Computed values

Within r2SCAN+U shifted to the HSE06 gap, the potassium zinc uranium chloride KZn2UCl8 (R-3) is found to have an onset of direct absorption at 1 per μm of 3.25 eV, a calculated onset above band gap of 0.02 eV, an onset of direct absorption at 10 per μm of 6.17 eV, a direct absorption at 589 nm of 0.00 per μm and an efficiency of an ideal solar cell 0.5 μm thick by direct absorption of 2.5 %.
Within r2SCAN+rVV10 shifted to the HSE06 gap, CsAgCdBr4 (P21/m) is found to have an onset of direct absorption at 1 per μm of 3.88 eV, a calculated onset above band gap of 0.57 eV, an onset of direct absorption at 10 per μm of 4.59 eV, a direct absorption at 589 nm of 0.00 per μm and an efficiency of an ideal solar cell 0.5 μm thick by direct absorption of 0.2 %.
Within r2SCAN shifted to the HSE06 gap, monoclinic Ca$_{2}$ZrSi$_{4}$O$_{12}$ (No. 11) is found to have an onset of direct absorption at 1 per μm of 7.04 eV, a calculated onset above band gap of 0.30 eV, an onset of direct absorption at 10 per μm of 7.20 eV, a direct absorption at 589 nm of 0.00 per μm and an efficiency of an ideal solar cell 0.5 μm thick by direct absorption of 0.0 %.
Within r2SCAN+rVV10 shifted to the HSE06 gap, triclinic C$_{16}$H$_{11}$BrO$_{2}$ (No. 2) is found to have an onset of direct absorption at 1 per μm of 3.61 eV, a calculated onset above band gap of 0.09 eV, an onset of direct absorption at 10 per μm of 3.73 eV, a direct absorption at 589 nm of 0.00 per μm and an efficiency of an ideal solar cell 0.5 μm thick by direct absorption of 0.9 %.